Computed values

* ScVCo2Sb2 [Pmn21]: HSE06 computed Eg 1.16 eV